Crystal; Symmetry; Theory; Remark; ΔH_mix relative to Mg2TeS5 (C2/c) and Mg2SeS5 (C2/c) [meV/atom]
Mg4TeSeS10; P-1; revTPSS; doubtful: it includes the strain energy of another functional's geometry; -1.351